* reaction Ru(EtCp)2* → Ru(cyclo[C(CHCH3)CHCHCHCH])(EtCp)* + H* on Ru(0001) precovered with 5.0 O per nm², 1.59 nm² cell: RPBE//rev-vdW-DF2 (remark: the barrier may be too high, as the path starts above the reactants' lowest state; the reactant is unbound in this method, so this means little) activation barrier from the adsorbed reactant 0.89 eV
* OH-terminated α-quartz SiO2(0001) (geminal silanols, 9.7 OH/nm²), etch step (*O)2SiF2 + HCl(g) + H2O(g) → (*O)SiClF2 + *OH + H2O(g) (HCl breaking the Si-O back bond, with H2O as the proton's relay), 1.44 nm² cell: HSE06-D3(BJ)//r²SCAN+rVV10 with a ωB97M-V cluster correction (remark: r2SCAN+rVV10 missed its lab check on barriers; a better way to the gas may need less; a higher saddle may lie on the way; a lower adsorbed state, with the proton already passed, may exist; the saddle covers only a later part of the step) overall barrier (largest rise from any state to a later one, desorption included) 1.62 eV
* gas-phase dissociation tBuF → CH3CF(CH2)CH3 + H, parent molecule: tert-butyl fluoride: r²SCAN-D4//ωB97X-D3(BJ) (remark: not checked against measurements) bond dissociation energy at 0 K 4.16 eV
* amorphous In-Zn oxide (In:Zn = 1:1), O atom (neighbours Zn at 1.94 Å (which has 3 O), Zn at 2.03 Å (4 O), Zn at 2.04 Å (4 O), In at 2.10 Å (5 O); 1.7 Å from the defect) at an O vacancy (charge +2; the missing O was bonded to 1 In and 3 Zn; nearest metals Zn at 2.0 Å, Zn at 2.2 Å, Zn at 2.5 Å, In at 2.6 Å and Zn at 3.4 Å): LAK ΔSCF on r²SCAN geometries (remark: not checked against measurements; a learned potential made the glass; without the cell's charged background, about 0.2 eV higher per unit of positive charge) core-level O 1s binding-energy shift (relative to its element's mean in the defect-free film) 1.25 eV